compound; space group; case; functional; remark; result
rhombohedral PdNiCa₂O₆; No. 146; -; HSE06; -; "ρ 4.801 g cm⁻³; mean NN distance 1.960 Å; cell length a 5.225 Å; lattice parameter c 14.98 Å; avg. NN distance at the Ca site (6 neighbors) 2.346 Å"
monoclinic Al₂AgCuS₃Te; No. 6; -; r2SCAN; -; "harmonic average of the effective mass of holes over crystal directions 0.724 m0; energy relative to the P1 ordering with 67% unlike pairs 72.20 meV atom⁻¹"
orthorhombic CrVB₂; No. 38; -; PBEsol; -; V/N 8.5 Å³ per atom
orthorhombic InPd₄Ni; No. 65; -; HSE06; -; V/N 15.2 Å³ per atom
tetragonal Al₂Fe₅Cr; No. 139; -; r2SCAN; doubtful: it relaxed to a cell whose proportions differ from the given one's by over 8%; "polycrystalline shear wave velocity 3.152 km/s; θ_D^el 455.3 K"
cubic Cu₄CoNb; No. 216; -; PET-OMat-S (machine-learned potential); -; B_0 164 GPa
LaLu5IrSe2; Amm2; -; PET-MAD-S 1.6 (machine-learned potential); "doubtful: it relaxed to a cell whose proportions differ from the given one's by over 8%; without LO-TO splitting"; maximum zone-center phonon frequency (no LO-TO splitting) 156 cm-1
orthorhombic Mo₅Mn; No. 65; -; HSE06; not the ground state; "longitudinal wave velocity of the polycrystalline aggregate 6.113 km/s; polycrystalline shear wave velocity 3.183 km/s; θ_D^el 426.6 K"
hexagonal tungsten carbide; -; -1.2% uniaxial deformation along [11̄00]; PBEsol; -; "DOS near E_F (about ±0.2 eV) 0.143 states/eV per atom; strain energy 2.940 meV atom⁻¹; uniaxial stress σ (positive in tension) -7.292 GPa"
monoclinic ordered ZnGa₀.₅Al₀.₅; No. 12; (001) in-plane biaxial strain of +2.4%; PET-MAD-S 1.6 (machine-learned potential); -; "strain energy 3.223 meV atom⁻¹; direction-averaged in-plane stress σ_ip (positive for tension) 1.496 GPa"
tetragonal In₃Ru; No. 136; (110) in-plane biaxial strain of +1%; PBEsol; -; "strain energy 2.326 meV atom⁻¹; direction-averaged in-plane stress σ_ip (positive for tension) 1.716 GPa"
monoclinic C₂H₆Hg₂O₆S₂; No. 15; pressure: 6 GPa; HSEsol+SOC; -; calculated energy gap 4.08 eV
monoclinic AlIn₄Mg₄; No. 8; -; PBEsol; -; formation energy per atom -0.05 eV/atom
tetragonal Co₃PtFe₂Re₄; No. 99; -; PBEsol; doubtful; V/N 12.6 Å³ per atom
C3H8ClNO4; P21/c; at 2 GPa; rVV10; -; electron effective mass m* 1.56 m0
monoclinic AuPd₃Ta₄; No. 6; (100) in-plane biaxial strain of +0.5%; LDA; -; DOS near E_F (about ±0.2 eV) 0.690 states/eV per atom
CrNi5Cu2; I4/mmm; -; PBEsol; -; V/N 10.7 Å³ per atom
wurtzite LiBr; P63mc; at 3 GPa; PBEsol; -; relative volume variation -10.66 %
orthorhombic ordered MgSe₀.₁₂₅Te₀.₈₇₅; No. 25; -; LDA; -; electron effective mass m* 0.18 m0
triclinic NCl; No. 2; -; HSE06+BSE; -; "E_b^exc of the direct-exciton ground state 3.732 eV; lowest bright exciton energy 3.485 eV"
monoclinic Fe₂ScYCGe₂; No. 8; -; PBEsol+DMFT; -; "largest paramagnetic-state d-shell local moment at long times 0.208 μ_B; largest instantaneous d-shell moment m_inst 1.732 μ_B; quasiparticle mass enhancement factor m*/m_b 1.217"
tetragonal Au₃Sr₄Sb; No. 139; -; LDA; -; DOS near E_F (about ±0.2 eV) 0.539 states/eV per atom
γ-titanium aluminide; -; +2.25% uniaxial deformation along [110]; PBEsol; without LO-TO splitting; maximum zone-center phonon frequency (no LO-TO splitting) 312 cm-1
orthorhombic CZTS; No. 31; (010) in-plane biaxial strain of -2.4%; HSE06; -; calculated energy gap 1.48 eV